Relaxed structures from a DFT study of the reaction O-Si(OEt)3* + H2 → O-SiH(OEt)2* + EtOH (co-reactant's ligand exchange; following O-H* + Si(OEt)4 → O-Si(OEt)3* + EtOH; the grafted Si is bonded to one O of the surface) on α-cristobalite SiO2(101) with 4.9 single silanols per nm²

They can include metastable forms, forms that only their symmetry keeps from distorting, and reference structures, such as a clean host or a free molecule. Many lattices were held, and may come from another functional. Learned potentials proposed many of the starting structures, and made any amorphous part.

A slab (6 C, 32 H, 67 O and 33 Si atoms), relaxed in r2SCAN+rVV10 with the first 40 atoms held:
138
Lattice="12.8567 0 0 -2.0524 12.6918 0 0 0 25" pbc="T T F"
H 7.08 2.814 6
H 3.353 5.987 6
H -0.375 9.16 6
H 8.755 12.333 6
H 1.73 0.184 6.474
H 10.859 3.357 6.474
H 7.132 6.53 6.474
H 3.405 9.703 6.474
O 5.86 1.102 7.332
O 2.133 4.275 7.332
O 11.262 7.448 7.332
O 7.535 10.621 7.332
Si 6.589 2.542 7.355
Si 2.862 5.715 7.355
Si -0.866 8.888 7.355
Si 8.264 12.061 7.355
Si 2.254 0.294 7.843
O 9.266 0.518 7.774
Si 11.383 3.467 7.843
O 5.539 3.691 7.774
Si 7.656 6.64 7.843
O 1.812 6.864 7.774
Si 3.929 9.813 7.843
O 10.942 10.037 7.774
O 0 2.816 7.898
O 9.129 5.989 7.898
O 5.402 9.162 7.898
O 1.675 12.335 7.898
Si 5.232 0.017 8.345
O 2.383 1.84 8.29
Si 1.505 3.19 8.345
O 11.512 5.013 8.29
Si 10.634 6.363 8.345
O 7.785 8.186 8.29
Si 6.907 9.536 8.345
O 4.058 11.358 8.29
O 7.806 2.577 8.414
O 4.078 5.75 8.414
O 0.351 8.923 8.414
O 9.48 12.096 8.414
Si 10.774 11.239 8.846
Si 9.111 1.722 8.851
O 10.409 2.681 8.864
Si 5.378 4.89 8.855
O 6.68 5.847 8.866
Si 1.651 8.065 8.853
O 2.953 9.022 8.867
O -0.772 12.186 8.869
O 5.245 0.617 9.85
O 1.53 3.849 9.812
O 10.677 7.015 9.818
O 6.916 10.167 9.83
O 5.192 4.299 10.349
O 10.504 10.666 10.331
O 8.962 1.155 10.353
O 1.461 7.493 10.354
O 0.151 2.127 11.231
O 9.188 5.351 11.192
Si 9.989 6.757 11.247
Si 4.615 0.39 11.32
Si 0.881 3.574 11.256
O 5.451 8.54 11.281
Si 6.259 9.947 11.287
O 1.738 11.682 11.317
O -0.177 4.747 11.6
O 8.973 7.962 11.582
O 5.279 11.176 11.636
O 3.616 1.616 11.662
Si 11.034 10.834 11.846
Si 9.445 1.395 11.882
Si 5.676 4.526 11.88
Si 1.925 7.68 11.895
O -0.362 10.157 11.954
O 7.151 3.917 12.13
O 3.398 7.075 12.148
O 10.914 0.782 12.158
O 9.564 2.967 12.242
O 5.791 6.099 12.22
Si 8.694 4.32 12.348
O 2.018 9.241 12.311
Si 1.138 10.592 12.349
O -1.649 12.385 12.263
Si 12.476 1.104 12.381
O 2.055 3.639 12.36
O 11.137 6.749 12.389
Si 4.945 7.465 12.389
O 7.435 9.936 12.399
O 5.77 0.373 12.451
Si -0.4 5.879 12.738
Si 8.745 9.064 12.748
O 8.375 0.656 12.825
Si 3.356 2.767 12.777
O 0.871 6.875 12.826
O 10.016 10.064 12.842
Si 5.101 12.287 12.813
O 4.64 3.754 12.855
O -0.101 1.781 13.838
O 8.918 5.037 13.801
O 1.136 11.227 13.833
O 5.132 8.073 13.884
H 0.834 1.816 14.106
H 9.825 4.996 14.14
O 2.926 2.131 14.202
O -0.744 5.164 14.163
H 8.669 7.38 14.22
H 6.034 8.279 14.162
O 8.438 8.318 14.163
H -0.378 4.283 14.31
O 5.097 11.656 14.289
H 3.48 1.432 14.624
H 4.411 11.044 14.614
H 2.759 7.781 14.774
H 6.397 1.785 14.934
H -0.944 9.32 14.913
Si 1.742 11.342 15.323
O 4.318 0.197 15.414
H -1.029 11.767 15.414
H 1.265 8.301 15.591
O 3.034 10.383 15.552
C 2.318 8.047 15.734
H 10.412 9.73 15.744
H 5.146 2.742 15.752
C 5.893 1.956 15.888
C -1.359 9.68 15.859
C -0.805 11.042 16.206
C 5.266 0.681 16.395
H 2.366 7.169 16.384
C 3.076 9.187 16.365
O 0.618 10.971 16.421
H 4.135 8.941 16.466
H 3.975 12.603 16.549
H 6.635 2.311 16.608
H -1.121 8.959 16.644
H -1.239 11.418 17.137
H 4.732 0.844 17.338
H 2.675 9.433 17.353
H 1.547 11.281 18.856
H 1.969 11.351 19.466

A slab (6 C, 32 H, 67 O and 33 Si atoms), relaxed in r2SCAN+rVV10 with the first 40 atoms held:
138
Lattice="12.8567 0 0 -2.0524 12.6918 0 0 0 25" pbc="T T F"
H 7.08 2.814 6
H 3.353 5.987 6
H -0.375 9.16 6
H 8.755 12.333 6
H 1.73 0.184 6.474
H 10.859 3.357 6.474
H 7.132 6.53 6.474
H 3.405 9.703 6.474
O 5.86 1.102 7.332
O 2.133 4.275 7.332
O 11.262 7.448 7.332
O 7.535 10.621 7.332
Si 6.589 2.542 7.355
Si 2.862 5.715 7.355
Si -0.866 8.888 7.355
Si 8.264 12.061 7.355
Si 2.254 0.294 7.843
O 9.266 0.518 7.774
Si 11.383 3.467 7.843
O 5.539 3.691 7.774
Si 7.656 6.64 7.843
O 1.812 6.864 7.774
Si 3.929 9.813 7.843
O 10.942 10.037 7.774
O 0 2.816 7.898
O 9.129 5.989 7.898
O 5.402 9.162 7.898
O 1.675 12.335 7.898
Si 5.232 0.017 8.345
O 2.383 1.84 8.29
Si 1.505 3.19 8.345
O 11.512 5.013 8.29
Si 10.634 6.363 8.345
O 7.785 8.186 8.29
Si 6.907 9.536 8.345
O 4.058 11.358 8.29
O 7.806 2.577 8.414
O 4.078 5.75 8.414
O 0.351 8.923 8.414
O 9.48 12.096 8.414
Si 10.777 11.24 8.843
Si 9.111 1.722 8.852
O 10.41 2.681 8.864
Si 5.377 4.89 8.853
O 6.679 5.847 8.865
Si 1.651 8.066 8.859
O 2.954 9.02 8.865
O -0.773 12.19 8.87
O 1.527 3.858 9.809
O 10.68 7.019 9.815
O 6.924 10.167 9.83
O 5.22 0.599 9.854
O 5.19 4.29 10.342
O 10.534 10.656 10.328
O 8.958 1.169 10.361
O 1.46 7.514 10.368
O 0.144 2.151 11.233
O 9.177 5.363 11.185
Si 9.979 6.768 11.237
Si 4.606 0.415 11.339
Si 0.876 3.597 11.254
O 5.404 8.575 11.265
Si 6.237 9.966 11.275
O 1.727 11.716 11.431
O 3.62 1.661 11.643
O -0.185 4.772 11.592
O 8.958 7.974 11.553
O 5.286 11.222 11.597
Si 11.037 10.848 11.847
Si 9.441 1.414 11.889
Si 5.663 4.543 11.872
Si 1.914 7.71 11.913
O -0.364 10.19 12.048
O 7.138 3.937 12.139
O 10.911 0.809 12.163
O 5.784 6.124 12.169
O 3.382 7.089 12.165
O 9.551 2.988 12.252
Si 8.68 4.34 12.347
O 2.001 9.26 12.35
O -1.665 12.403 12.254
O 5.796 0.442 12.431
Si 12.473 1.127 12.382
O 2.043 3.667 12.364
O 11.122 6.768 12.386
Si 4.931 7.482 12.371
O 7.398 9.921 12.405
Si 1.14 10.624 12.477
Si -0.413 5.899 12.733
Si 8.727 9.068 12.724
O 8.389 0.665 12.844
Si 3.347 2.793 12.774
O 0.856 6.894 12.838
O 9.983 10.086 12.82
Si 5.099 12.315 12.792
O 4.622 3.795 12.858
O -0.094 1.793 13.842
O 8.905 5.077 13.793
O 5.164 8.063 13.868
O 1.13 11.215 13.97
H 0.844 1.826 14.102
H 9.815 5.036 14.128
H 8.604 7.34 14.138
H 6.069 8.304 14.106
O 8.479 8.3 14.143
O 2.923 2.13 14.186
O -0.771 5.183 14.157
O 5.055 11.628 14.243
H -0.394 4.308 14.314
H -1.271 10.865 14.521
H 4.316 11.024 14.469
H 3.474 1.4 14.573
H -0.106 8.644 14.684
H 6.414 1.835 14.811
H 10.997 8.428 14.803
O 2.999 10.171 15.222
O 4.355 0.219 15.324
C -0.985 8.856 15.297
H 2.958 7.533 15.358
C -1.185 10.338 15.464
Si 1.818 11.319 15.487
H 5.14 2.805 15.571
C 5.892 2.033 15.75
H 4.65 9.266 16
H 10.802 10.584 16.079
O -0.023 10.957 16.111
C 5.27 0.769 16.295
C 2.915 8.03 16.329
H -0.868 8.358 16.264
C 3.595 9.377 16.256
H 6.049 0.028 16.504
H 6.618 2.422 16.469
H 1.864 8.139 16.618
H 0.029 10.733 17.049
H 1.927 11.275 16.999
H 3.408 7.391 17.067
H 4.725 0.966 17.226
H 3.526 9.906 17.215

A slab (6 C, 32 H, 67 O and 33 Si atoms), relaxed in r2SCAN+rVV10 with the first 40 atoms held:
138
Lattice="12.8567 0 0 -2.0524 12.6918 0 0 0 25" pbc="T T F"
H 7.08 2.814 6
H 3.353 5.987 6
H -0.375 9.16 6
H 8.755 12.333 6
H 1.73 0.184 6.474
H 10.859 3.357 6.474
H 7.132 6.53 6.474
H 3.405 9.703 6.474
O 5.86 1.102 7.332
O 2.133 4.275 7.332
O 11.262 7.448 7.332
O 7.535 10.621 7.332
Si 6.589 2.542 7.355
Si 2.862 5.715 7.355
Si -0.866 8.888 7.355
Si 8.264 12.061 7.355
Si 2.254 0.294 7.843
O 9.266 0.518 7.774
Si 11.383 3.467 7.843
O 5.539 3.691 7.774
Si 7.656 6.64 7.843
O 1.812 6.864 7.774
Si 3.929 9.813 7.843
O 10.942 10.037 7.774
O 0 2.816 7.898
O 9.129 5.989 7.898
O 5.402 9.162 7.898
O 1.675 12.335 7.898
Si 5.232 0.017 8.345
O 2.383 1.84 8.29
Si 1.505 3.19 8.345
O 11.512 5.013 8.29
Si 10.634 6.363 8.345
O 7.785 8.186 8.29
Si 6.907 9.536 8.345
O 4.058 11.358 8.29
O 7.806 2.577 8.414
O 4.078 5.75 8.414
O 0.351 8.923 8.414
O 9.48 12.096 8.414
Si 9.105 1.722 8.843
O 10.41 2.673 8.866
Si 5.379 4.891 8.852
O 6.68 5.85 8.864
Si 1.651 8.064 8.855
O 2.953 9.021 8.867
Si 10.775 11.24 8.851
O -0.77 12.185 8.869
O 1.561 3.834 9.817
O 10.69 7.013 9.819
O 6.929 10.168 9.83
O 5.234 0.601 9.859
O 8.881 1.155 10.333
O 5.208 4.295 10.342
O 1.462 7.491 10.357
O 10.522 10.691 10.35
O 0.181 2.111 11.223
O 9.23 5.319 11.183
Si 4.638 0.39 11.348
Si 0.924 3.549 11.267
Si 10.021 6.729 11.252
O 5.454 8.535 11.259
Si 6.273 9.932 11.282
O 1.766 11.679 11.389
O -0.145 4.723 11.583
O 8.995 7.925 11.597
O 5.296 11.158 11.643
O 3.651 1.613 11.712
Si 9.445 1.363 11.833
Si 5.708 4.53 11.866
Si 1.932 7.661 11.897
Si 11.039 10.849 11.873
O 10.911 0.709 11.957
O -0.354 10.182 11.991
O 7.182 3.91 12.111
O 3.413 7.064 12.134
O 9.592 2.926 12.224
O 5.832 6.107 12.192
Si 12.431 1.107 12.344
Si 8.73 4.286 12.334
O 2.013 9.218 12.332
O -1.674 12.389 12.343
O 2.086 3.621 12.381
O 11.169 6.714 12.393
Si 4.961 7.455 12.367
O 7.446 9.901 12.398
Si 1.151 10.58 12.399
O 5.818 0.376 12.458
Si -0.371 5.833 12.738
Si 8.76 9.035 12.749
O 8.425 0.623 12.833
Si 3.399 2.778 12.821
O 4.672 3.787 12.85
O 0.893 6.841 12.833
O 10.023 10.043 12.849
Si 5.137 12.274 12.815
O 12.539 1.876 13.766
O 8.96 4.993 13.793
O 5.15 8.063 13.864
O 1.159 11.165 13.909
H 9.873 4.953 14.119
O -0.702 5.079 14.146
H 6.059 8.245 14.14
H -0.413 4.156 14.206
H 8.679 7.355 14.218
O 8.452 8.293 14.17
O 3.084 2.196 14.286
O 5.14 11.638 14.293
H 0.023 1.349 14.526
H 3.608 1.454 14.647
H 4.487 10.979 14.586
H 2.764 7.734 14.713
H 9.644 11.861 14.756
H 6.497 1.742 14.943
H -1.538 10.14 15.403
Si 1.826 11.305 15.366
O 4.422 0.151 15.464
H 1.269 8.291 15.494
O 3.105 10.303 15.547
O 0.383 0.127 15.643
C 2.308 7.995 15.667
C 10.101 11.877 15.748
H 5.265 2.685 15.802
C 6.017 1.901 15.911
H 9.749 9.796 16.138
C 10.586 10.498 16.129
H 2.303 7.101 16.297
C 3.095 9.095 16.335
C 5.405 0.618 16.417
H 0.839 11.008 16.42
H 0.763 0.271 16.515
H 4.142 8.807 16.453
H 9.35 12.252 16.454
H 4.118 12.537 16.534
H 6.777 2.246 16.617
H 11.047 10.5 17.122
H 2.688 9.33 17.326
H 4.904 0.773 17.381

A slab (6 C, 32 H, 67 O and 33 Si atoms), relaxed in r2SCAN+rVV10 with the first 40 atoms held:
138
Lattice="12.8567 0 0 -2.0524 12.6918 0 0 0 25" pbc="T T F"
H 7.08 2.814 6
H 3.353 5.987 6
H -0.375 9.16 6
H 8.755 12.333 6
H 1.73 0.184 6.474
H 10.859 3.357 6.474
H 7.132 6.53 6.474
H 3.405 9.703 6.474
O 5.86 1.102 7.332
O 2.133 4.275 7.332
O 11.262 7.448 7.332
O 7.535 10.621 7.332
Si 6.589 2.542 7.355
Si 2.862 5.715 7.355
Si -0.866 8.888 7.355
Si 8.264 12.061 7.355
Si 2.254 0.294 7.843
O 9.266 0.518 7.774
Si 11.383 3.467 7.843
O 5.539 3.691 7.774
Si 7.656 6.64 7.843
O 1.812 6.864 7.774
Si 3.929 9.813 7.843
O 10.942 10.037 7.774
O 0 2.816 7.898
O 9.129 5.989 7.898
O 5.402 9.162 7.898
O 1.675 12.335 7.898
Si 5.232 0.017 8.345
O 2.383 1.84 8.29
Si 1.505 3.19 8.345
O 11.512 5.013 8.29
Si 10.634 6.363 8.345
O 7.785 8.186 8.29
Si 6.907 9.536 8.345
O 4.058 11.358 8.29
O 7.806 2.577 8.414
O 4.078 5.75 8.414
O 0.351 8.923 8.414
O 9.48 12.096 8.414
Si 9.111 1.722 8.85
Si 10.774 11.238 8.847
O 10.409 2.68 8.864
Si 5.378 4.89 8.854
O 6.679 5.848 8.865
Si 1.652 8.066 8.855
O 2.954 9.022 8.867
O -0.772 12.185 8.869
O 1.535 3.854 9.81
O 10.674 7.018 9.817
O 6.915 10.171 9.828
O 5.243 0.617 9.85
O 5.194 4.297 10.347
O 10.506 10.666 10.334
O 8.958 1.152 10.351
O 1.464 7.497 10.357
O 0.159 2.126 11.218
O 9.183 5.36 11.193
Si 9.99 6.762 11.247
Si 4.62 0.392 11.325
Si 0.885 3.575 11.251
O 5.461 8.548 11.29
Si 6.266 9.955 11.289
O 1.75 11.681 11.335
O -0.178 4.743 11.596
O 8.981 7.97 11.589
O 5.285 11.183 11.638
O 3.619 1.617 11.667
Si 11.04 10.836 11.848
Si 9.449 1.398 11.876
Si 5.681 4.527 11.877
Si 1.929 7.68 11.899
O -0.355 10.164 11.956
O 10.918 0.784 12.146
O 7.154 3.915 12.128
O 3.406 7.081 12.147
O 9.571 2.972 12.227
O 5.798 6.1 12.212
Si 8.697 4.321 12.345
O 2.017 9.239 12.325
O -1.645 12.39 12.259
Si 12.478 1.109 12.369
O 2.056 3.64 12.358
O 11.145 6.746 12.382
Si 4.954 7.466 12.391
O 7.448 9.955 12.393
Si 1.143 10.594 12.365
O 5.781 0.386 12.45
Si -0.396 5.874 12.737
O 8.384 0.664 12.828
Si 3.359 2.773 12.777
O 0.88 6.863 12.825
Si 8.749 9.074 12.752
Si 5.109 12.296 12.813
O 4.642 3.761 12.854
O 10.03 10.063 12.85
O -0.104 1.8 13.823
O 8.924 5.024 13.804
O 1.134 11.229 13.85
O 5.147 8.063 13.89
H 0.829 1.826 14.098
H 9.833 4.983 14.137
O 2.935 2.14 14.206
O -0.741 5.15 14.158
H 6.055 8.254 14.163
O 8.414 8.333 14.163
H -0.398 4.256 14.282
H 8.702 7.416 14.254
O 5.103 11.665 14.29
H 3.501 1.442 14.614
H -1.234 8.476 14.558
H 4.418 11.044 14.602
H 2.739 7.756 14.809
H -1.35 11.825 14.875
H 6.455 1.813 14.999
H -1.139 8.084 15.185
Si 1.771 11.359 15.325
O 4.358 0.216 15.383
O 3.04 10.362 15.503
H 1.278 8.298 15.671
H 5.165 2.755 15.772
C 2.335 8.042 15.78
C 5.911 1.974 15.933
C -1.594 11.614 15.919
H 10.95 10.57 15.994
H 10.42 12.252 16.199
C 5.272 0.69 16.401
H 2.408 7.178 16.446
H 4.18 8.954 16.421
C 3.118 9.196 16.354
O 0.709 11.044 16.5
H 3.979 12.611 16.568
H 6.62 2.327 16.685
H 1.947 0.25 16.751
C -0.412 11.889 16.82
H 4.707 0.839 17.329
H 2.752 9.472 17.348
H -0.657 11.681 17.865

A slab (6 C, 32 H, 67 O and 33 Si atoms), relaxed in r2SCAN+rVV10 with the first 40 atoms held:
138
Lattice="12.8567 0 0 -2.0524 12.6918 0 0 0 25" pbc="T T F"
H 7.08 2.814 6
H 3.353 5.987 6
H -0.375 9.16 6
H 8.755 12.333 6
H 1.73 0.184 6.474
H 10.859 3.357 6.474
H 7.132 6.53 6.474
H 3.405 9.703 6.474
O 5.86 1.102 7.332
O 2.133 4.275 7.332
O 11.262 7.448 7.332
O 7.535 10.621 7.332
Si 6.589 2.542 7.355
Si 2.862 5.715 7.355
Si -0.866 8.888 7.355
Si 8.264 12.061 7.355
Si 2.254 0.294 7.843
O 9.266 0.518 7.774
Si 11.383 3.467 7.843
O 5.539 3.691 7.774
Si 7.656 6.64 7.843
O 1.812 6.864 7.774
Si 3.929 9.813 7.843
O 10.942 10.037 7.774
O 0 2.816 7.898
O 9.129 5.989 7.898
O 5.402 9.162 7.898
O 1.675 12.335 7.898
Si 5.232 0.017 8.345
O 2.383 1.84 8.29
Si 1.505 3.19 8.345
O 11.512 5.013 8.29
Si 10.634 6.363 8.345
O 7.785 8.186 8.29
Si 6.907 9.536 8.345
O 4.058 11.358 8.29
O 7.806 2.577 8.414
O 4.078 5.75 8.414
O 0.351 8.923 8.414
O 9.48 12.096 8.414
Si 10.774 11.239 8.847
Si 9.111 1.722 8.85
O 10.409 2.681 8.863
Si 5.378 4.891 8.854
O 6.679 5.848 8.865
Si 1.651 8.066 8.853
O 2.954 9.022 8.868
O -0.772 12.186 8.869
O 1.531 3.851 9.811
O 10.678 7.016 9.818
O 6.915 10.166 9.831
O 5.243 0.615 9.851
O 5.191 4.3 10.348
O 10.508 10.668 10.332
O 8.961 1.154 10.352
O 1.459 7.492 10.354
O 0.156 2.126 11.228
O 9.188 5.353 11.191
Si 9.99 6.758 11.246
Si 4.617 0.39 11.324
Si 0.883 3.575 11.254
O 5.446 8.542 11.281
Si 6.258 9.946 11.287
O 1.739 11.682 11.325
O -0.178 4.746 11.598
O 8.974 7.963 11.581
O 5.283 11.179 11.636
O 3.619 1.617 11.664
Si 11.035 10.836 11.849
Si 9.447 1.398 11.879
Si 5.677 4.528 11.878
Si 1.924 7.678 11.894
O -0.361 10.16 11.961
O 7.152 3.918 12.125
O 3.396 7.072 12.143
O 10.916 0.784 12.152
O 9.567 2.97 12.238
O 5.793 6.101 12.217
Si 8.694 4.321 12.345
O 2.018 9.239 12.31
O -1.647 12.388 12.265
Si 12.477 1.106 12.378
O 2.057 3.642 12.358
O 11.139 6.749 12.387
Si 4.943 7.465 12.387
O 7.432 9.931 12.401
Si 1.14 10.592 12.356
O 5.774 0.373 12.453
Si -0.401 5.876 12.738
Si 8.745 9.063 12.748
O 8.378 0.66 12.824
Si 3.357 2.77 12.777
O 0.871 6.872 12.826
O 10.012 10.067 12.839
Si 5.106 12.29 12.813
O 4.64 3.758 12.854
O -0.104 1.792 13.834
O 8.916 5.037 13.799
O 1.143 11.22 13.844
O 5.126 8.07 13.883
H 0.831 1.828 14.103
H 9.822 4.992 14.141
O 2.928 2.137 14.204
O -0.747 5.159 14.162
H 8.676 7.379 14.22
H 6.028 8.284 14.158
O 8.444 8.316 14.163
H -0.395 4.272 14.301
O 5.112 11.659 14.289
H 3.484 1.435 14.618
H 4.424 11.054 14.622
H 2.703 7.793 14.789
H 6.464 1.752 14.935
H -0.976 9.477 14.888
Si 1.769 11.345 15.324
O 4.34 0.205 15.394
O 3.066 10.392 15.54
H -0.957 11.906 15.52
H 5.193 2.743 15.68
H 1.261 8.347 15.677
H 10.4 9.928 15.732
C 2.315 8.072 15.768
C -1.377 9.814 15.848
C 5.928 1.956 15.865
C -0.753 11.125 16.264
C 5.271 0.701 16.385
H 2.377 7.195 16.419
H 4.183 8.932 16.404
C 3.126 9.198 16.357
O 0.669 10.976 16.448
H 6.647 2.326 16.6
H -1.187 9.041 16.597
H 3.966 12.617 16.577
H -1.153 11.465 17.223
H 4.715 0.895 17.31
H 2.78 9.456 17.362
H 0.571 9.146 18.515
H 0.501 8.469 18.819

A slab (6 C, 32 H, 67 O and 33 Si atoms), relaxed in r2SCAN+rVV10 with the first 40 atoms held:
138
Lattice="12.8567 0 0 -2.0524 12.6918 0 0 0 25" pbc="T T F"
H 7.08 2.814 6
H 3.353 5.987 6
H -0.375 9.16 6
H 8.755 12.333 6
H 1.73 0.184 6.474
H 10.859 3.357 6.474
H 7.132 6.53 6.474
H 3.405 9.703 6.474
O 5.86 1.102 7.332
O 2.133 4.275 7.332
O 11.262 7.448 7.332
O 7.535 10.621 7.332
Si 6.589 2.542 7.355
Si 2.862 5.715 7.355
Si -0.866 8.888 7.355
Si 8.264 12.061 7.355
Si 2.254 0.294 7.843
O 9.266 0.518 7.774
Si 11.383 3.467 7.843
O 5.539 3.691 7.774
Si 7.656 6.64 7.843
O 1.812 6.864 7.774
Si 3.929 9.813 7.843
O 10.942 10.037 7.774
O 0 2.816 7.898
O 9.129 5.989 7.898
O 5.402 9.162 7.898
O 1.675 12.335 7.898
Si 5.232 0.017 8.345
O 2.383 1.84 8.29
Si 1.505 3.19 8.345
O 11.512 5.013 8.29
Si 10.634 6.363 8.345
O 7.785 8.186 8.29
Si 6.907 9.536 8.345
O 4.058 11.358 8.29
O 7.806 2.577 8.414
O 4.078 5.75 8.414
O 0.351 8.923 8.414
O 9.48 12.096 8.414
Si 10.773 11.238 8.846
Si 9.111 1.721 8.851
O 10.409 2.68 8.864
Si 5.378 4.89 8.854
O 6.679 5.847 8.866
Si 1.651 8.065 8.854
O 2.954 9.021 8.868
O -0.772 12.184 8.87
O 5.253 0.629 9.845
O 1.528 3.846 9.814
O 10.686 7.013 9.818
O 6.917 10.169 9.831
O 5.19 4.29 10.344
O 10.494 10.664 10.329
O 8.957 1.155 10.354
O 1.46 7.498 10.359
O 0.167 2.108 11.234
O 9.219 5.325 11.185
Si 10.007 6.739 11.247
Si 4.623 0.373 11.312
Si 0.892 3.558 11.261
O 5.478 8.515 11.269
Si 6.275 9.929 11.291
O 1.769 11.651 11.265
O -0.167 4.727 11.618
O 8.978 7.932 11.585
O 3.609 1.578 11.677
O 5.285 11.143 11.664
Si 11.042 10.818 11.839
Si 9.449 1.378 11.883
Si 5.685 4.502 11.873
Si 1.934 7.672 11.898
O -0.348 10.149 11.914
O 10.92 0.763 12.14
O 7.166 3.901 12.105
O 3.41 7.071 12.134
O 5.798 6.073 12.22
O 9.573 2.947 12.26
Si 8.706 4.303 12.341
O 2.019 9.23 12.335
Si 1.149 10.59 12.314
O -1.646 12.366 12.27
O 5.774 0.354 12.446
Si 12.48 1.086 12.38
O 2.074 3.624 12.356
O 11.158 6.741 12.386
Si 4.961 7.445 12.376
O 7.456 9.915 12.398
Si -0.386 5.866 12.748
Si 8.763 9.038 12.749
O 8.384 0.631 12.825
Si 3.366 2.743 12.784
O 4.66 3.719 12.849
O 0.891 6.857 12.834
O 10.041 10.03 12.84
Si 5.103 12.271 12.824
O -0.115 1.769 13.837
O 8.913 5.037 13.79
O 1.14 11.28 13.772
O 5.151 8.055 13.868
H 0.813 1.787 14.131
H 9.813 4.987 14.145
H 6.055 8.254 14.147
O 2.932 2.134 14.217
O -0.739 5.165 14.177
H 8.652 7.339 14.195
O 8.465 8.288 14.164
H -0.38 4.282 14.331
O 5.08 11.663 14.31
H 4.373 11.078 14.639
H 3.463 1.434 14.661
H -0.265 8.836 14.67
H 6.393 1.696 15.118
H 3.009 8.377 15.089
H -1.19 11.14 15.071
H 10.935 8.765 15.283
Si 1.669 11.332 15.295
O 4.238 0.173 15.5
C -0.897 9.05 15.538
O 2.971 10.389 15.541
H 5.121 2.681 15.874
C -0.851 10.515 15.905
C 5.845 1.88 16.045
C 2.942 9.01 15.977
O 0.475 10.917 16.299
H -0.561 8.431 16.374
H 5.046 9.017 16.403
C 5.166 0.619 16.517
H 1.989 8.824 16.48
H 3.844 12.516 16.693
H 6.557 2.217 16.802
H -1.497 10.724 16.762
C 4.107 8.768 16.901
H 1.746 0.665 17.043
H 1.423 1.315 17.214
H 4.141 7.714 17.188
H 4.601 0.79 17.439
H 4.019 9.374 17.807

A slab (6 C, 32 H, 67 O and 33 Si atoms), relaxed in r2SCAN+rVV10 with the first 40 atoms held:
138
Lattice="12.8567 0 0 -2.0524 12.6918 0 0 0 25" pbc="T T F"
H 7.08 2.814 6
H 3.353 5.987 6
H -0.375 9.16 6
H 8.755 12.333 6
H 1.73 0.184 6.474
H 10.859 3.357 6.474
H 7.132 6.53 6.474
H 3.405 9.703 6.474
O 5.86 1.102 7.332
O 2.133 4.275 7.332
O 11.262 7.448 7.332
O 7.535 10.621 7.332
Si 6.589 2.542 7.355
Si 2.862 5.715 7.355
Si -0.866 8.888 7.355
Si 8.264 12.061 7.355
Si 2.254 0.294 7.843
O 9.266 0.518 7.774
Si 11.383 3.467 7.843
O 5.539 3.691 7.774
Si 7.656 6.64 7.843
O 1.812 6.864 7.774
Si 3.929 9.813 7.843
O 10.942 10.037 7.774
O 0 2.816 7.898
O 9.129 5.989 7.898
O 5.402 9.162 7.898
O 1.675 12.335 7.898
Si 5.232 0.017 8.345
O 2.383 1.84 8.29
Si 1.505 3.19 8.345
O 11.512 5.013 8.29
Si 10.634 6.363 8.345
O 7.785 8.186 8.29
Si 6.907 9.536 8.345
O 4.058 11.358 8.29
O 7.806 2.577 8.414
O 4.078 5.75 8.414
O 0.351 8.923 8.414
O 9.48 12.096 8.414
Si 10.773 11.238 8.846
Si 9.111 1.721 8.852
O 10.409 2.68 8.864
Si 5.378 4.89 8.853
O 6.679 5.848 8.866
Si 1.652 8.066 8.855
O 2.955 9.021 8.868
O -0.772 12.184 8.87
O 5.254 0.628 9.845
O 1.528 3.846 9.814
O 10.686 7.014 9.818
O 6.917 10.171 9.83
O 5.19 4.29 10.343
O 10.493 10.663 10.329
O 8.958 1.154 10.354
O 1.464 7.501 10.36
O 0.161 2.114 11.237
O 9.216 5.33 11.187
Si 10.005 6.742 11.247
Si 4.622 0.376 11.311
Si 0.891 3.562 11.262
O 5.477 8.52 11.27
Si 6.274 9.934 11.291
O 1.764 11.656 11.267
O -0.165 4.735 11.616
O 8.978 7.938 11.583
O 3.609 1.584 11.671
O 5.285 11.149 11.661
Si 11.04 10.82 11.839
Si 9.447 1.38 11.883
Si 5.684 4.505 11.872
Si 1.934 7.678 11.9
O -0.35 10.15 11.914
O 10.917 0.764 12.146
O 7.164 3.904 12.109
O 3.41 7.079 12.142
O 5.796 6.077 12.217
O 9.571 2.95 12.258
Si 8.705 4.306 12.343
O 2.018 9.237 12.337
Si 1.145 10.595 12.317
O -1.647 12.369 12.266
O 5.771 0.356 12.447
Si 12.477 1.088 12.381
O 2.073 3.627 12.356
O 11.156 6.745 12.386
Si 4.963 7.45 12.378
O 7.456 9.921 12.397
Si -0.387 5.873 12.748
Si 8.761 9.043 12.748
O 8.38 0.636 12.826
Si 3.365 2.746 12.781
O 4.658 3.723 12.848
O 0.889 6.865 12.836
O 10.04 10.034 12.842
Si 5.101 12.274 12.824
O -0.114 1.764 13.841
O 8.911 5.037 13.792
O 1.133 11.285 13.774
O 5.16 8.058 13.871
H 0.815 1.782 14.13
H 9.813 4.989 14.146
H 6.065 8.256 14.147
O 2.935 2.133 14.213
O -0.742 5.172 14.177
H 8.65 7.343 14.194
O 8.459 8.291 14.162
H -0.365 4.299 14.344
O 5.08 11.664 14.309
H 4.372 11.079 14.638
H 3.469 1.432 14.653
H -0.281 8.824 14.7
H 3.041 8.378 15.09
H -1.187 11.137 15.087
H 6.413 1.683 15.163
H 10.922 8.773 15.32
Si 1.668 11.332 15.296
O 4.235 0.175 15.505
O 2.974 10.391 15.531
C -0.907 9.05 15.569
H 5.125 2.673 15.882
C -0.846 10.518 15.925
C 2.948 9.014 15.973
C 5.842 1.873 16.076
O 0.485 10.908 16.307
H -0.573 8.432 16.407
H 5.044 9.039 16.443
C 5.149 0.614 16.536
H 0.735 1.039 16.518
H 1.986 8.821 16.457
H 1.434 0.845 16.69
H 3.821 12.508 16.722
H 6.536 2.214 16.849
H -1.485 10.74 16.784
C 4.096 8.789 16.923
H 4.131 7.738 17.222
H 4.57 0.788 17.451
H 3.984 9.402 17.821
